First-principles data

formula & symmetry & functional & result \\
\hline
Pt2CuAl & P4mm, #99 & BLYP & average DOS within approximately ±0.2 eV of the Fermi level 0.338 states/eV per atom; average Fermi velocity 5.306 10⁵ m/s \\
Ca3CoC4 & C2/m & PBEsol+SOC & average DOS within approximately ±0.2 eV of the Fermi level 0.317 states/eV per atom \\